With HSE, we obtain for C2 Ca1 Cd1 O6 [R-3] (lattice parameters set to CaMgC2O6 values) a theoretical band-gap energy of 6.10 eV. With WC, we obtain for CuTlS2 [P-4m2] a theoretical band-gap energy of 0.00 eV. Calculations on B1 Ga4 P5 [R3m] with PBEsol+D3 yield a theoretical band-gap energy of 0.71 eV. With HSE, we obtain for the yttrium scandium nitride YScN2 [C2/m] (-1.5% [010] uniaxial strain) a theoretical band-gap energy of 0.97 eV.